Q: What does r2SCAN and r2SCAN+rVV10 give for monoclinic Al(OH)$_{2}$Cl·2H$_{2}$O (space group C2/c)?
A: The electronic permittivity is 2.31, the ionic permittivity is 2.52, the refractive index is 1.52, the birefringence is 0.043, the reflectance below the gap is 0.042 and the electronic polarisability is 8.77 Å³ per formula unit.